Simulation summary

Task: estimate the AM05+SOC result for Cr2MoPt3Rh6 in C2/m.
Answer: magnetic moment per atom 0.36 Bohr magnetons per atom

Task: estimate the HSE06 result for Au3Cs3P2 in R-3m (+2.25% [11-20] uniaxial strain, lateral dimensions fixed).
Answer: calculated minimum direct band gap 1.796 eV, E(ε) − E(0) 1.136 meV per atom and uniaxial tensile stress (negative in compression) 0.469 GPa

Q: What does mBEEF give for BeZn3SeTe3 in Amm2?
A: The hole effective mass (harmonic mean over directions) is 0.279 m_0.

Task: estimate the BEEF-vdW result for PdRuSi in P4/nmm.
Answer: electronic DOS in a window of about ±0.4 eV centered on the Fermi energy 0.937 states/eV per atom